Simulation summary

| compound | symmetry | theory | bulk modulus B0 [GPa] |
|---|---|---|---|
| HgRb4P2 | R-3m | MACE-MPA-0 (machine-learned potential) | 14 |